Simulation summary

| Compound | Space group | System | Functional | Remark | Result | measured |
|---|---|---|---|---|---|---|
| Sc3Ru2Co | P4/mmm | - | WC | - | calculated band gap 0.00 eV | - |
| HfPd | P4/nmm | - | PBEsol | doubtful: the average over energy may be far from the value at the Fermi level itself, and can even change the other way | density of states within about 0.4 eV of the Fermi level 0.900 states/eV per atom | - |
| Ag2GeSTe2 | Cmc21 | - | B3LYP | - | calculated band gap 0.99 eV | - |
| TaNbS4 | P3m1 | m/n superlattice, m = 2, n = 2 | rVV10 | - | density of states within about 0.4 eV of the Fermi level 0.578 states/eV per atom; shear modulus (Hill average) 32.64 GPa; Young's modulus (Hill average) 80.97 GPa; highest zone-centre vibration of the computed cell 389.0 cm⁻¹; Poisson's ratio (Hill average) 0.240 | - |
| NaLiPbGeBr3Cl3 | R3 | m/n superlattice, m = 2, n = 2 | HSE06 | - | energy of formation -1.27 eV per atom | - |
| fluorite-type CuAl2 | Fm-3m | - | MS2 | doubtful: it includes the strain energy of another functional's geometry | energy of formation -0.17 eV per atom | CuAl2 (θ, I4/mcm): formation enthalpy = -40.2 kJ/mol, or -0.139 eV/atom |
| ZnCdGa2O5 | R3m | m/n superlattice, m = 1, n = 1 | MACE-MPA-0 (machine-learned potential) | - | volume 12.2 Å³ per atom | - |
| TlAgSe | P4/nmm | - | PBEsol | - | energy of formation -0.20 eV per atom | TlAgSe (phase not stated): formation enthalpy = -75.8 kJ/mol (298 K, EMF) |
| HfScRu | Pmmm | m/n superlattice, m = 1, n = 1 | vdW-DF-cx | doubtful: it includes the strain energy of another functional's geometry | energy of formation -0.45 eV per atom | - |
| ZrTaV2Ge2 | P4mm | - | r²SCAN | - | volume 16.0 Å³ per atom | - |
| Mg4ZnHgAs4 | P3m1 | m/n superlattice, m = 1, n = 1 | r²SCAN | - | energy of formation -0.51 eV per atom | - |
| HfTiO | P2/m | m/n superlattice, m = 1, n = 1 | r²SCAN | - | energy of formation -1.94 eV per atom | - |
| Sb2SSe2 | - | sheet | optB88-vdW | - | calculated band gap 0.63 eV | - |
| WAl5 | P6322 | - | mBEEF | - | density of states within about 0.4 eV of the Fermi level 0.176 states/eV per atom | - |
| LaYOs4 | F-43m | m/n superlattice, m = 1, n = 1 | HSE06 | - | calculated band gap 0.00 eV | - |
| ZrTaCo | Fmmm | - | LDA | doubtful: it includes the strain energy of another functional's geometry | energy of formation -0.27 eV per atom | - |
| Ni3Pd3Cd2 | P-6m2 | m/n superlattice, m = 1, n = 1 | PBEsol | - | volume 14.2 Å³ per atom | - |
| D019 Ti3Sn | P63/mmc | - | optB88-vdW | doubtful: it includes the strain energy of another functional's geometry | energy of formation -0.26 eV per atom | - |
| ScNbO4 | P21212 | - | PBEsol | - | mean electronic relative permittivity 5.969; long-wavelength refractive index (mean over directions) 2.443 | - |
| PbCu2O3 | Pmmn | - | SevenNet-l3i5 (machine-learned potential) | - | shear modulus (Hill average) 15.82 GPa; Young's modulus (Hill average) 40.60 GPa; highest zone-centre vibration of the computed cell 570.2 cm⁻¹; Poisson's ratio (Hill average) 0.283; longitudinal speed of sound in a polycrystal 2.794 km/s; transverse speed of sound in a polycrystal 1.536 km/s | - |
| Ca6SeTeS4 | C2 | - | HSE06 | - | lattice constant a 7.190 Å; lattice constant b 12.45 Å; lattice constant c 7.168 Å; density 3.157 g/cm³; mean distance to the nearest neighbour 2.849 Å; β of the conventional cell 109.4 ° | - |
| wurtzite MgS | - | - | HISS | - | mean electron mass 0.28 electron masses | - |
| Ca2In2S5 | - | sheet | rVV10 | - | ionization potential 5.78 eV | - |
| Ga2PAs | Cm | - | r²SCAN | - | lattice constant a 14.58 Å; lattice constant b 3.918 Å; lattice constant c 6.781 Å; density 4.748 g/cm³; mean distance to the nearest neighbour 2.385 Å; β of the conventional cell 117.7 ° | - |